Relaxed structures from a DFT study of these cases:
- a regular As-As bond with added O near the interface of Al2O3 on As-terminated GaAs(001)
- a regular As-As bond near the interface of Al2O3 on As-terminated GaAs(001)

They can include metastable forms and reference structures, such as a clean host or a free molecule. Learned potentials proposed many of the starting structures, and made any amorphous part.

A periodic cell (Al56As56Ga48H4O79, charge -1, net moment 1 μB), relaxed in HSE06:
243
Lattice="11.3358 0 0 0 11.3358 0 -0.0883 -0.3394 31.3893" pbc="T T T"
As 9.563 3.455 0.208
As 3.609 3.566 0.281
As 1.133 6.569 0.297
As 7.514 7.34 0.333
As 0.841 0.416 0.392
H 0.066 5.515 0.543
As 10.303 10.056 0.563
As 4.833 10.172 0.739
As 6.53 0.604 0.928
Ga 8.536 5.341 1.472
Ga 11.17 2.538 1.726
Ga 2.707 5.312 1.721
Ga 5.354 2.711 1.764
Ga 0.023 8.099 1.831
Ga 5.871 8.2 1.899
Ga 2.734 11.043 1.898
Ga 8.549 10.968 2.09
As 7.043 3.996 3.045
As 4.218 6.774 3.096
As 1.323 3.893 3.203
As 9.826 6.721 3.164
As 4.106 1.189 3.3
As 9.912 1.167 3.345
As 1.418 9.521 3.277
As 7.118 9.568 3.473
Ga 5.628 5.355 4.542
Ga 8.388 2.602 4.62
Ga 11.254 5.329 4.608
Ga 2.703 2.563 4.726
Ga 2.843 8.114 4.657
Ga 11.32 10.992 4.681
Ga 5.582 11.066 4.696
Ga 8.523 8.08 4.756
As 4.21 3.978 6.04
As 1.371 6.731 6.045
As 1.346 1.091 6.123
As 7.026 1.15 6.067
As 9.83 3.959 6.075
As 7.007 6.711 6.087
As 4.19 9.595 6.086
As 9.917 9.574 6.1
Ga 11.243 2.52 7.505
Ga 5.602 2.556 7.488
Ga 8.428 5.337 7.534
Ga 2.8 5.367 7.49
Ga -0.013 8.159 7.507
Ga 5.62 8.177 7.499
Ga 2.777 11.015 7.529
Ga 8.46 11.023 7.465
As 4.199 1.13 8.908
As 9.845 1.09 8.925
As 7.014 3.928 8.949
As 1.353 3.965 8.883
As 4.216 6.761 8.936
As 9.85 6.783 8.916
As 1.376 9.575 8.935
As 7.044 9.609 8.887
Ga 2.784 2.584 10.312
Ga 11.272 5.369 10.328
Ga 5.639 11.041 10.305
Ga 11.267 10.985 10.338
Ga 8.421 2.495 10.36
Ga 5.632 5.357 10.397
Ga 2.803 8.177 10.36
Ga 8.42 8.185 10.355
As 1.371 1.127 11.649
As 9.827 3.964 11.719
As 4.263 9.601 11.72
As 7.006 1.09 11.79
As 4.205 3.954 11.805
As 1.361 6.772 11.757
As 7.036 6.778 11.841
As 9.818 9.589 11.778
Ga 2.889 11.126 13.023
Ga 11.243 2.503 13.05
Ga 2.758 5.376 13.222
Ga 11.256 8.169 13.18
Ga 8.376 10.969 13.233
Ga 5.618 2.52 13.255
Ga 8.482 5.347 13.271
Ga 5.601 8.211 13.266
As 1.343 9.834 14.314
As 9.769 1.183 14.48
As 1.388 3.787 14.455
As 4.239 1.034 14.641
As 6.984 3.979 14.685
As 10.023 6.652 14.7
As 4.085 6.898 14.721
As 7.01 9.558 14.763
Ga 0.041 -0.042 15.801
Ga 2.495 8.451 15.9
Ga 2.757 2.443 16.004
Ga 8.55 8.092 16.049
Ga 8.477 2.545 16.069
Ga 0.125 5.047 16.096
Ga 5.421 5.296 16.12
Ga 5.578 11.018 16.254
As 10.242 9.565 17.071
As 1.296 1.134 17.477
As 10.14 3.56 17.494
As 3.951 3.936 17.511
As 2.189 5.67 17.483
As 7.087 6.635 17.495
O 4.477 10.203 17.485
As 7.134 1.058 17.565
As 0.879 8.195 17.648
H 6.101 2.137 17.85
Al 8.727 5.173 18.595
H 1.408 5.13 18.696
Al 4.306 10.278 19.188
Al 10.013 9.869 19.41
O 9.751 6.086 19.69
Al 6.379 7.415 19.663
O 5.056 8.727 19.875
O 2.647 10.38 19.914
O 5.345 0.294 19.998
O 10.745 8.371 20.044
O 8.392 10.164 20.018
O 8.212 4.309 20.149
Al 1.22 9.053 20.058
O 2.749 1.986 20.226
O 2.282 7.446 20.223
Al 7.254 0.133 20.254
Al 1.515 0.558 20.312
O 0.072 10.679 20.288
O 5.513 3.242 20.447
O 5.148 6.253 20.422
Al 4.465 1.782 20.516
O 8.26 1.588 20.587
Al 3.969 7.57 20.633
O 0.287 1.948 20.652
O 0.363 4.597 20.676
Al 1.588 5.872 20.683
Al 7.267 3.059 20.831
O 2.873 4.635 20.814
O 7.704 7.767 20.763
Al 1.563 3.243 20.938
Al 9.904 4.736 20.922
Al 9.531 7.401 20.91
Al 4.617 4.697 21.125
Al 10.002 1.639 21.279
O 1.129 9.08 21.941
Al 7.847 9.214 21.872
O 9.705 3.246 22.07
O 9.678 6.036 22.15
O 7.194 10.889 22.083
O 1.85 0.569 22.205
O 9.554 8.872 22.177
Al 10.962 10.032 22.235
O 4.447 1.671 22.302
O 10.151 0.313 22.415
O 1.365 6.362 22.428
O 3.811 7.72 22.375
O 7.026 2.924 22.608
Al 2.084 7.944 22.842
O 1.524 3.412 22.874
O 4.863 4.519 22.852
Al 3.459 0.36 22.969
O 4.18 10.211 23.025
O 6.694 8.492 23.182
Al 4.953 8.758 23.263
Al 5.447 2.624 23.413
Al 8.587 3.045 23.417
Al 1.402 1.744 23.468
Al 1.348 5.061 23.608
Al 7.501 0.205 23.715
Al 9.533 5.924 23.861
O 11.184 10.2 24.077
O 8.671 1.497 24.156
O 6.022 0.925 24.35
Al 10.063 0.312 24.358
O 2.775 1.106 24.447
O 8.531 4.486 24.389
O 0.009 1.639 24.467
O 11.129 5.394 24.543
O 8.75 7.35 24.477
O 2.067 8.441 24.544
O 8.642 10.387 24.524
Al 4.61 5.041 24.589
O 2.758 5.551 24.574
Al 6.751 7.638 24.83
O 4.98 3.309 24.944
O 4.929 8.183 24.932
O 6.316 5.906 25.041
Al 9.13 8.874 25.302
Al 0.783 9.446 25.295
Al 3.462 8.975 25.734
Al 7.542 4.878 25.852
Al 5.6 0.345 25.971
O 4.252 10.557 25.95
Al 2.854 0.492 26.126
Al -0.005 1.909 26.207
Al 10.852 5.032 26.31
Al 2.703 5.998 26.346
O 7.596 8.499 26.265
O 10.742 8.735 26.252
O 1.914 10.277 26.291
O 10.329 0.479 26.475
O 4.14 5.026 26.472
O 9.067 5.571 26.646
Al 4.75 3.377 26.716
O 10.678 3.397 26.664
O 4.442 1.492 26.807
O 1.668 1.762 26.81
O 6.968 0.045 26.914
O 3.117 7.662 26.917
O 6.577 3.834 26.97
O 1.088 5.593 26.952
Al 7.755 8.374 27.987
Al 11.136 8.72 28.058
Al 10.316 0.365 28.238
O 3.841 3.154 28.397
Al 8.88 5.575 28.417
Al 1.596 2.298 28.537
O 7.484 6.709 28.515
Al 6.928 0.121 28.622
O 9.441 8.625 28.604
O 0.199 10.379 28.645
Al 4.43 1.391 28.706
Al 6.8 3.554 28.743
O 1.014 7.608 28.654
Al 2.934 7.698 28.714
O 11.122 1.83 28.807
O 8.468 3.973 28.947
O 10.547 5.406 28.892
Al 1.026 5.712 28.864
O 5.124 -0.253 28.991
O 6.232 1.904 28.981
O 2.888 5.891 29.039
O 8.797 0.034 29.089
O 2.634 0.908 29.082
O 1.102 3.864 29.192
O 7.137 9.525 29.204
O 4.836 7.786 29.268
Al 10.572 3.554 29.412
O 5.664 4.868 29.406
O 2.916 9.417 29.363
Al 3.898 4.485 29.599
Al 1.74 10.75 29.563
Al 6.12 6.573 29.729
Al 4.725 9.536 29.726
Al 8.824 9.757 29.918
H 6.82 0.428 30.864

A periodic cell (Al56As56Ga48H4O79, charge -1, net moment 1 μB), relaxed in HSE06:
243
Lattice="11.3358 0 0 0 11.3358 0 -0.0883 -0.3394 31.3893" pbc="T T T"
As 9.616 3.465 0.018
As 3.613 3.538 0.253
As 1.088 6.513 0.252
As 7.523 7.307 0.328
As 0.843 0.388 0.378
H 0.017 5.456 0.471
As 10.308 10.027 0.557
As 4.826 10.141 0.74
As 6.518 0.569 0.934
Ga 8.539 5.259 1.382
Ga 11.122 2.51 1.623
Ga 2.662 5.26 1.689
Ga 5.331 2.666 1.759
Ga 11.328 8.041 1.799
Ga 5.851 8.147 1.875
Ga 2.712 10.995 1.889
Ga 8.529 10.918 2.081
As 7.027 3.954 3.002
As 4.179 6.724 3.056
As 9.787 6.655 3.116
As 1.269 3.833 3.154
As 1.382 9.462 3.247
As 4.07 1.144 3.285
As 9.886 1.147 3.293
As 7.087 9.515 3.454
Ga 5.587 5.298 4.5
Ga 8.344 2.545 4.583
Ga 11.206 5.266 4.566
Ga 2.797 8.045 4.627
Ga 11.271 10.943 4.634
Ga 2.643 2.511 4.693
Ga 8.483 8.008 4.721
Ga 5.537 11.006 4.674
As 6.978 1.094 6.035
As 4.155 3.924 6.001
As 9.779 3.899 6.041
As 1.319 6.657 6.01
As 1.292 1.026 6.089
As 6.953 6.65 6.054
As 4.132 9.531 6.051
As 9.868 9.515 6.058
Ga 5.535 2.49 7.448
Ga 8.398 10.951 7.43
Ga 11.175 2.443 7.469
Ga 2.727 5.284 7.468
Ga 8.364 5.265 7.5
Ga 5.547 8.104 7.463
Ga 11.268 8.089 7.464
Ga 2.711 10.94 7.499
As 6.961 9.545 8.844
As 9.777 1.018 8.894
As 4.13 1.061 8.867
As 1.286 3.859 8.864
As 6.939 3.859 8.913
As 4.129 6.695 8.902
As 9.798 6.707 8.87
As 1.306 9.498 8.908
Ga 8.335 2.415 10.324
Ga 2.701 2.461 10.311
Ga 11.19 5.264 10.291
Ga 2.716 8.096 10.349
Ga 8.349 8.112 10.277
Ga 11.189 10.904 10.309
Ga 5.551 10.975 10.274
Ga 5.528 5.274 10.35
As 1.304 0.988 11.675
As 9.732 3.87 11.695
As 1.278 6.648 11.726
As 6.955 6.707 11.74
As 9.705 9.525 11.717
As 4.165 9.553 11.694
As 6.918 1.021 11.766
As 4.119 3.854 11.778
Ga 11.155 2.388 13.013
Ga 11.112 8.047 13.065
Ga 2.762 10.955 13.13
Ga 5.515 2.424 13.246
Ga 2.694 5.266 13.217
Ga 8.316 5.255 13.196
Ga 5.583 8.185 13.153
Ga 8.292 10.912 13.212
As 1.186 9.553 14.326
As 9.697 1.104 14.484
As 1.257 3.677 14.456
As 9.773 6.635 14.585
As 4.128 6.838 14.566
As 4.147 0.975 14.691
As 6.874 3.891 14.688
As 6.904 9.528 14.728
Ga 11.14 11.022 15.802
Ga 11.101 4.986 15.869
Ga 2.433 8.119 15.86
Ga 2.624 2.344 16.068
Ga 8.433 2.52 16.066
Ga 5.329 5.302 16.07
Ga 8.41 8.098 16.078
Ga 5.596 11.028 16.283
As 1.751 5.96 16.976
As 10.303 9.209 17.118
As 3.524 4.283 17.439
As 1.322 0.642 17.485
As 10.062 3.571 17.494
As 6.993 6.61 17.527
As 7.159 1.064 17.569
As 1.885 9.576 17.739
O 4.703 10.306 17.695
H 6.1 2.133 17.846
H 1.301 6.307 18.379
Al 8.713 5.231 18.609
Al 10.159 9.866 19.394
Al 4.45 10.367 19.371
O 9.765 6.154 19.684
Al 6.455 7.466 19.726
O 5.162 8.791 20.027
O 8.551 10.232 20.047
O 5.497 0.391 20.102
O 10.969 8.369 20.055
O 8.236 4.382 20.187
O 2.35 7.508 20.236
Al 1.347 9.159 20.198
O 2.863 10.594 20.232
Al 7.385 0.185 20.27
O 2.807 2.091 20.251
Al 1.584 0.658 20.395
O 5.533 3.297 20.436
O 0.163 10.725 20.387
O 5.211 6.306 20.473
O 8.344 1.664 20.58
Al 4.516 1.818 20.579
O 0.341 2.047 20.623
O 0.423 4.71 20.631
Al 4.037 7.619 20.696
Al 7.297 3.102 20.822
O 2.907 4.749 20.841
Al 1.622 5.983 20.805
O 7.82 7.833 20.777
Al 1.609 3.344 20.941
Al 9.947 4.812 20.923
Al 9.666 7.474 20.919
Al 4.657 4.749 21.144
Al 10.073 1.718 21.283
Al 7.961 9.274 21.886
O 1.231 9.167 22.045
O 9.768 3.323 22.074
O 7.311 10.945 22.103
O 9.791 6.102 22.174
O 9.681 8.953 22.176
O 1.82 0.702 22.279
O 4.461 1.704 22.348
Al 11.058 10.162 22.289
O 3.861 7.769 22.433
O 10.232 0.44 22.475
O 1.388 6.454 22.521
O 7.065 2.931 22.599
O 1.545 3.515 22.897
O 4.912 4.55 22.86
Al 2.157 8.016 22.945
Al 3.434 0.405 22.989
O 4.168 10.264 23.13
O 6.757 8.565 23.184
Al 5.016 8.839 23.284
Al 5.501 2.627 23.439
Al 8.631 3.092 23.402
Al 1.424 1.869 23.561
Al 7.589 0.259 23.736
Al 1.372 5.13 23.69
Al 9.591 5.96 23.891
O -0.046 10.348 24.129
O 8.72 1.575 24.205
Al 10.137 0.428 24.447
O 6.094 0.962 24.367
O 8.55 4.533 24.365
O 2.806 1.173 24.487
O 8.803 7.407 24.464
O 8.732 10.452 24.548
O 0.037 1.833 24.589
Al 4.658 5.075 24.585
O 11.154 5.402 24.646
O 2.826 5.619 24.589
O 2.121 8.507 24.633
Al 6.808 7.685 24.823
O 5.014 3.342 24.947
O 6.344 5.953 25.025
O 5.004 8.252 24.952
Al 9.181 8.922 25.308
Al 0.843 9.543 25.35
Al 7.553 4.907 25.826
Al 3.543 9.028 25.769
Al 5.663 0.386 25.987
O 4.304 10.614 25.995
Al 2.908 0.56 26.16
O 7.644 8.551 26.256
O 10.792 8.781 26.256
Al 0.044 2.003 26.358
Al 2.785 6.052 26.361
O 1.958 10.368 26.363
O 10.377 0.542 26.487
O 4.199 5.057 26.488
Al 10.876 5.13 26.469
O 9.044 5.626 26.605
Al 4.784 3.405 26.717
O 4.514 1.541 26.831
O 1.76 1.879 26.819
O 7.03 0.082 26.931
O 3.205 7.707 26.941
O 10.684 3.478 26.963
O 6.606 3.855 26.958
O 1.189 5.629 26.954
Al 7.777 8.427 27.978
Al 11.175 8.717 28.065
Al 10.386 0.351 28.248
O 3.808 3.168 28.418
Al 8.88 5.666 28.377
O 7.481 6.765 28.495
Al 6.987 0.152 28.639
Al 1.772 2.374 28.559
O 9.473 8.63 28.595
O 0.237 10.366 28.65
Al 4.491 1.412 28.729
O -0.075 1.791 28.745
Al 6.849 3.592 28.728
O 10.596 5.519 28.659
O 1.081 7.641 28.66
Al 2.996 7.733 28.73
O 8.514 4.045 28.877
Al 1.092 5.759 28.88
O 5.188 -0.222 29.007
O 6.278 1.948 28.99
O 8.86 0.055 29.092
O 2.707 0.909 29.077
Al 10.607 3.553 29.055
O 1.122 3.917 29.136
O 2.951 5.929 29.075
O 7.185 9.564 29.21
O 4.881 7.825 29.268
O 5.696 4.884 29.387
O 2.965 9.449 29.364
Al 1.78 10.771 29.549
Al 3.938 4.509 29.62
Al 6.14 6.598 29.721
Al 4.765 9.57 29.734
Al 8.872 9.773 29.914
H 6.815 0.405 30.872

A periodic cell (Al56As56Ga48H4O79, charge -2), relaxed in HSE06:
243
Lattice="11.3358 0 0 0 11.3358 0 -0.0883 -0.3394 31.3893" pbc="T T T"
As 9.649 3.477 0.017
As 3.643 3.551 0.241
As 1.141 6.542 0.251
As 7.53 7.295 0.307
As 0.882 0.384 0.361
H 0.073 5.482 0.474
As 10.325 10.033 0.531
As 4.855 10.138 0.735
As 6.55 0.571 0.92
Ga 8.58 5.268 1.387
Ga 11.183 2.511 1.598
Ga 5.375 2.678 1.749
Ga 2.715 5.275 1.687
Ga 0.039 8.065 1.801
Ga 5.899 8.157 1.879
Ga 2.754 11.006 1.888
Ga 8.58 10.933 2.072
As 7.086 3.953 3.014
As 4.246 6.725 3.067
As 9.849 6.664 3.124
As 1.333 3.837 3.151
As 4.131 1.152 3.291
As 9.953 1.154 3.285
As 1.443 9.473 3.264
As 7.155 9.521 3.449
Ga 5.664 5.309 4.521
Ga 8.43 2.55 4.595
Ga 11.288 5.275 4.572
Ga 2.881 8.056 4.641
Ga 2.72 2.532 4.705
Ga 8.56 8.028 4.734
Ga 0.007 10.968 4.652
Ga 5.622 11.016 4.678
As 4.244 3.929 6.029
As 1.419 6.654 6.027
As 1.379 1.045 6.113
As 7.077 1.089 6.05
As 9.882 3.896 6.054
As 7.048 6.659 6.075
As 4.245 9.528 6.067
As 9.952 9.531 6.081
Ga 5.645 2.49 7.464
Ga 11.282 2.465 7.525
Ga 2.834 5.295 7.514
Ga 8.481 5.271 7.508
Ga 0.046 8.106 7.468
Ga 5.669 8.116 7.514
Ga 2.828 10.951 7.497
Ga 8.498 10.964 7.484
As 4.258 1.046 8.879
As 7.073 3.848 8.915
As 1.414 3.866 8.934
As 9.932 6.708 8.868
As 1.438 9.51 8.903
As 7.093 9.544 8.925
As 9.891 1.024 8.955
As 4.252 6.705 8.954
Ga -0.009 5.322 10.344
Ga 8.54 8.1 10.33
Ga 0.021 10.911 10.337
Ga 5.656 10.979 10.345
Ga 2.853 2.426 10.355
Ga 8.445 2.433 10.392
Ga 5.684 5.253 10.364
Ga 2.845 8.144 10.389
As 1.449 0.974 11.74
As 9.876 3.909 11.723
As 7.117 6.688 11.745
As 7.023 1.022 11.837
As 4.287 3.825 11.785
As 1.424 6.72 11.786
As 9.962 9.482 11.767
As 4.245 9.596 11.797
Ga 0.038 2.503 13.042
Ga 5.714 8.147 13.128
Ga 2.817 5.231 13.171
Ga 8.498 10.877 13.152
Ga 8.491 5.282 13.251
Ga 0.046 8.117 13.291
Ga 2.853 10.991 13.331
Ga 5.599 2.41 13.372
As 9.949 1.039 14.373
As 1.646 3.57 14.474
As 4.31 6.719 14.502
As 7.166 9.417 14.6
As 7.083 3.859 14.717
As 9.993 6.626 14.695
As 1.46 9.553 14.77
As 4.217 0.991 14.919
Ga 0.152 4.942 15.726
Ga 8.555 2.266 15.952
Ga -0.04 11.14 15.994
Ga 5.57 5.298 16.077
Ga 3.048 8.138 16.08
Ga 5.82 10.824 16.105
Ga 8.614 8.087 16.169
Ga 3.028 2.193 16.901
As 1.997 6.025 17.024
As 9.499 10.095 17.164
As 10.315 3.432 17.26
As 7.146 1.022 17.52
H 6.091 2.152 17.495
As 0.714 1.53 17.64
As 3.809 4.449 17.591
As 7.2 6.546 17.567
As 4.716 9.096 17.588
O 3.869 1.235 18.446
H 1.417 6.249 18.41
Al 8.853 5.082 18.602
Al 3.998 10.893 18.988
Al 9.956 9.882 19.456
O 9.823 6.047 19.685
Al 6.427 7.456 19.815
O 2.386 10.563 19.845
O 10.917 8.379 19.898
O 5.354 0.278 20.13
O 8.289 4.209 20.093
O 8.313 10.126 20.135
Al 4.323 1.843 20.183
O 2.252 7.614 20.189
O 5.447 3.296 20.323
O 5.085 6.266 20.305
Al 1.194 9.202 20.301
Al 7.133 0.076 20.435
Al 1.322 0.74 20.4
O 2.554 2.156 20.367
O 11.265 10.74 20.447
O 8.174 1.554 20.624
O 0.352 4.729 20.701
Al 3.989 7.646 20.655
O 7.892 7.673 20.747
O 0.121 2.09 20.752
Al 7.187 3.044 20.757
O 2.796 4.796 20.84
Al 1.549 6.041 20.803
O 5.404 8.695 20.77
Al 9.674 7.409 20.881
Al 1.477 3.381 21.042
Al 4.549 4.739 21.025
Al 9.894 4.738 20.986
Al 9.871 1.677 21.365
Al 7.907 9.193 21.806
O 9.621 3.296 22.137
O 9.658 8.912 22.101
O 1.12 9.178 22.083
O 4.362 1.709 22.169
O 9.736 6.064 22.172
O 7.205 10.859 22.193
O 1.719 0.625 22.257
Al 10.94 10.174 22.346
O 3.726 7.644 22.406
O 10.069 0.412 22.549
O 6.943 2.962 22.546
O 1.276 6.498 22.525
O 4.808 4.548 22.767
Al 5.065 8.82 22.838
Al 3.42 0.399 22.898
O 1.466 3.509 22.942
Al 2.104 8.045 22.97
O 4.038 10.18 22.978
O 6.809 8.475 23.105
Al 5.315 2.7 23.259
Al 8.458 3.076 23.431
Al 1.354 1.819 23.538
Al 1.305 5.149 23.676
Al 7.471 0.203 23.795
Al 9.537 5.936 23.885
O 8.569 1.567 24.246
O 11.167 10.323 24.16
O 5.936 0.854 24.335
O 2.771 1.155 24.422
O 8.473 4.531 24.372
Al 10.017 0.427 24.494
Al 4.6 5.081 24.516
O 8.794 7.389 24.463
O -0.035 1.797 24.578
O 11.095 5.385 24.643
O 2.767 5.648 24.559
O 8.65 10.437 24.609
Al 6.751 7.683 24.724
O 5.011 8.257 24.701
O 2.076 8.594 24.655
O 4.951 3.333 24.852
O 6.275 5.947 24.986
Al 9.133 8.898 25.312
Al 0.783 9.608 25.391
Al 3.645 8.901 25.578
Al 7.484 4.927 25.816
Al 5.521 0.295 25.94
O 4.121 10.547 25.977
Al 2.786 0.58 26.116
O 7.574 8.503 26.231
Al -0.011 2.012 26.34
Al 2.742 6.024 26.339
O 10.74 8.773 26.271
O 4.142 5.013 26.436
O 1.65 10.616 26.441
O 10.262 0.593 26.501
Al 10.818 5.129 26.451
Al 4.736 3.363 26.625
O 8.99 5.619 26.608
O 4.433 1.507 26.783
O 1.719 1.999 26.758
O 6.888 -0.009 26.896
O 6.544 3.839 26.913
O 1.136 5.632 26.93
O 3.228 7.691 26.862
O 10.631 3.485 26.977
Al 7.718 8.412 27.95
Al 11.119 8.716 28.06
Al 10.334 0.363 28.247
O 3.767 3.155 28.383
Al 8.837 5.657 28.379
Al 1.754 2.402 28.507
O 7.435 6.755 28.488
Al 6.924 0.132 28.597
O 1.06 7.65 28.613
O 9.414 8.61 28.589
Al 4.441 1.401 28.678
O 11.242 1.79 28.735
Al 6.794 3.585 28.68
O 10.556 5.523 28.669
Al 2.979 7.742 28.66
O 0.143 10.355 28.696
Al 1.059 5.77 28.841
O 6.233 1.936 28.931
O 8.452 4.042 28.878
O 5.136 -0.22 29.016
O 2.657 0.917 29.02
Al 10.593 3.555 29.03
O 2.922 5.931 29.003
O 8.793 0.048 29.067
O 1.102 3.931 29.121
O 7.13 9.548 29.196
O 4.846 7.816 29.255
O 2.935 9.449 29.325
O 5.655 4.882 29.356
Al 1.742 10.773 29.479
Al 3.901 4.507 29.567
Al 6.106 6.587 29.712
Al 4.732 9.562 29.721
Al 8.825 9.763 29.894
H 6.838 0.407 30.856

A periodic cell (Al56As56Ga48H4O79, charge -2), relaxed in HSE06:
243
Lattice="11.3358 0 0 0 11.3358 0 -0.0883 -0.3394 31.3893" pbc="T T T"
As 9.572 3.447 0.211
As 3.625 3.555 0.273
As 1.148 6.56 0.295
As 7.528 7.333 0.319
As 0.852 0.403 0.39
H 0.081 5.506 0.543
As 10.314 10.04 0.555
As 4.847 10.158 0.732
As 6.545 0.59 0.921
Ga 8.552 5.335 1.476
Ga 11.187 2.529 1.725
Ga 2.725 5.3 1.719
Ga 5.372 2.701 1.761
Ga 0.043 8.088 1.834
Ga 5.89 8.189 1.895
Ga 2.751 11.031 1.896
Ga 8.566 10.954 2.089
As 7.064 3.982 3.043
As 4.244 6.757 3.09
As 1.345 3.879 3.2
As 9.848 6.709 3.164
As 4.128 1.176 3.296
As 9.933 1.154 3.341
As 1.442 9.508 3.276
As 7.139 9.552 3.469
Ga 5.654 5.341 4.548
Ga 8.415 2.589 4.624
Ga 11.281 5.316 4.612
Ga 2.729 2.55 4.729
Ga 2.875 8.1 4.657
Ga 0.007 10.981 4.684
Ga 5.606 11.05 4.699
Ga 8.547 8.068 4.762
As 4.238 3.963 6.041
As 1.404 6.717 6.042
As 1.376 1.074 6.122
As 7.055 1.131 6.064
As 9.862 3.942 6.076
As 7.038 6.693 6.09
As 4.227 9.57 6.09
As 9.945 9.56 6.1
Ga 5.634 2.535 7.491
Ga 11.281 2.506 7.516
Ga 8.466 5.323 7.544
Ga 2.835 5.358 7.5
Ga 0.023 8.147 7.511
Ga 5.662 8.156 7.521
Ga 2.804 10.988 7.53
Ga 8.488 11.006 7.478
As 4.233 1.095 8.892
As 9.884 1.068 8.927
As 7.052 3.906 8.942
As 1.389 3.957 8.885
As 4.25 6.747 8.949
As 9.897 6.771 8.915
As 1.409 9.554 8.945
As 7.096 9.582 8.911
Ga 2.826 2.555 10.296
Ga -0.012 5.377 10.348
Ga 5.652 11 10.314
Ga 8.465 2.479 10.363
Ga 5.677 5.332 10.405
Ga 2.836 8.162 10.393
Ga 8.501 8.17 10.396
Ga 11.296 10.961 10.361
As 1.401 1.121 11.639
As 9.866 3.964 11.712
As 7.054 1.044 11.763
As 4.251 3.899 11.777
As 1.43 6.732 11.795
As 7.092 6.757 11.83
As 4.294 9.578 11.752
As 9.923 9.544 11.851
Ga 11.286 2.513 13.046
Ga 2.879 11.106 13.039
Ga 5.692 2.495 13.22
Ga 8.396 10.922 13.232
Ga 2.894 5.349 13.255
Ga 8.526 5.34 13.286
Ga 5.573 8.072 13.29
Ga 0.086 8.151 13.311
As 9.718 1.236 14.432
As 1.421 3.785 14.46
As 1.472 9.841 14.476
As 4.268 1.057 14.605
As 7.013 3.959 14.681
As 10.059 6.648 14.734
As 4.015 6.92 14.742
As 7.012 9.492 14.744
Ga -0.032 0.024 15.711
Ga 2.781 2.441 16.011
Ga 5.364 5.308 15.974
Ga 8.48 2.559 16.091
Ga 0.147 5.041 16.116
Ga 8.573 8.082 16.088
Ga 5.591 11.001 16.168
Ga 2.423 10.088 16.793
As 10.205 9.645 17.078
As 1.449 0.92 17.411
As 2.213 5.851 17.39
As 10.127 3.569 17.535
As 3.92 4.01 17.482
As 7.048 6.619 17.465
O 4.308 10.227 17.466
As 7.103 1.008 17.567
As 0.941 8.397 17.662
H 6.054 2.076 17.838
Al 8.693 5.186 18.574
H 1.453 5.412 18.695
Al 4.285 10.283 19.234
Al 9.984 9.86 19.408
Al 6.365 7.392 19.633
O 9.716 6.09 19.687
O 5.04 8.727 19.846
O 5.316 0.289 19.987
O 2.647 10.386 19.962
O 8.176 4.315 20.143
O 10.671 8.375 20.099
Al 1.157 9.031 20.056
O 8.362 10.146 20.051
Al 7.236 0.133 20.234
O 2.722 1.981 20.217
O 2.267 7.449 20.235
Al 1.486 0.55 20.294
O 0.031 10.68 20.311
O 5.489 3.233 20.436
O 5.124 6.252 20.411
Al 4.434 1.783 20.504
O 8.236 1.586 20.57
O 0.265 1.94 20.637
Al 1.564 5.861 20.63
Al 3.952 7.571 20.62
O 0.337 4.585 20.66
Al 7.244 3.057 20.817
O 2.848 4.622 20.798
O 7.658 7.756 20.769
Al 1.536 3.237 20.915
Al 9.878 4.726 20.894
Al 9.474 7.385 20.924
Al 4.589 4.692 21.1
Al 9.981 1.629 21.258
O 1.092 9.071 21.944
Al 7.815 9.225 21.85
O 9.682 3.234 22.053
O 9.644 6.013 22.144
O 7.152 10.899 22.077
O 1.823 0.569 22.201
O 9.499 8.861 22.222
Al 10.915 10.014 22.215
O 4.427 1.66 22.29
O 10.112 0.309 22.41
O 1.346 6.348 22.399
O 3.799 7.726 22.363
O 7.003 2.916 22.597
O 4.838 4.511 22.834
Al 2.062 7.929 22.814
O 1.499 3.405 22.862
Al 3.429 0.356 22.956
O 4.151 10.21 23.058
O 6.671 8.5 23.183
Al 4.932 8.756 23.263
Al 5.423 2.62 23.399
Al 8.566 3.039 23.4
Al 1.378 1.741 23.458
Al 1.33 5.055 23.58
Al 7.475 0.207 23.705
Al 9.513 5.912 23.852
O 11.147 10.19 24.069
O 8.647 1.498 24.155
Al 10.035 0.308 24.334
O 6 0.925 24.35
O 2.755 1.108 24.441
O 8.515 4.474 24.383
O -0.012 1.626 24.461
O 11.113 5.386 24.53
O 8.729 7.332 24.478
O 2.046 8.423 24.527
O 8.612 10.394 24.525
Al 4.591 5.036 24.569
O 2.738 5.543 24.557
Al 6.735 7.635 24.82
O 4.965 3.309 24.932
O 4.908 8.173 24.93
O 6.299 5.9 25.029
Al 9.117 8.872 25.273
Al 0.763 9.433 25.269
Al 3.439 8.972 25.719
Al 7.528 4.874 25.84
Al 5.585 0.339 25.968
O 4.236 10.551 25.961
Al 2.838 0.485 26.113
Al -0.023 1.895 26.2
O 10.727 8.725 26.239
Al 10.841 5.022 26.293
Al 2.684 5.997 26.324
O 7.583 8.5 26.253
O 1.897 10.267 26.263
O 10.309 0.475 26.486
O 4.12 5.024 26.457
O 9.058 5.556 26.64
Al 4.736 3.376 26.703
O 10.677 3.389 26.662
O 4.428 1.491 26.8
O 1.65 1.747 26.807
O 6.952 0.044 26.915
O 1.072 5.591 26.942
O 3.098 7.659 26.905
O 6.562 3.833 26.962
Al 7.75 8.373 27.972
Al 11.128 8.717 28.043
Al 10.306 0.359 28.244
O 3.839 3.155 28.388
Al 8.874 5.567 28.41
Al 1.578 2.287 28.531
O 7.48 6.706 28.502
Al 6.919 0.118 28.622
O 1.004 7.605 28.647
O 9.434 8.623 28.595
O 0.196 10.374 28.639
Al 4.422 1.391 28.698
Al 6.788 3.553 28.734
Al 2.926 7.692 28.703
O 11.112 1.824 28.816
O 8.455 3.969 28.946
O 10.539 5.401 28.896
Al 1.017 5.708 28.853
O 5.116 -0.253 28.993
O 6.224 1.902 28.976
O 2.879 5.887 29.031
O 8.787 0.024 29.095
O 2.626 0.905 29.075
O 1.097 3.859 29.183
O 7.125 9.515 29.196
O 4.832 7.779 29.259
Al 10.569 3.55 29.417
O 5.657 4.869 29.398
O 2.914 9.411 29.353
Al 3.892 4.483 29.591
Al 1.737 10.743 29.559
Al 6.12 6.571 29.72
Al 4.725 9.529 29.717
Al 8.813 9.742 29.919
H 6.841 0.412 30.857
